Q: What does PBEsol give for Mg3Cd2HgS6 (P3m1)?
A: The V/N is 23.7 Å^3/atom.

Task: estimate the BLYP result for VRuCoPt (Pmmm) (remark: doubtful: it includes the strain energy of another functional's geometry).
Answer: excess enthalpy over a mechanical mixture of P4/mmm VRuPt2 and P4/mmm VRuCo2 -19.63 meV/atom

Task: estimate the r2SCAN result for Al4S2TeSe3 (P1).
Answer: ⟨ε_∞⟩ 5.212 and zero-frequency electronic refractive index (directional average) 2.283

Q: What does MACE-MPA-0 (machine-learned potential) give for AlGaSTe2 (Cc)?
A: The B_0 is 23 GPa.